Computed values

With r²SCAN, we obtain for Al4PAs2Sb (space group I-42m, tetragonal) a calculated smallest valence-to-conduction band gap at the same k-point of 1.535 eV.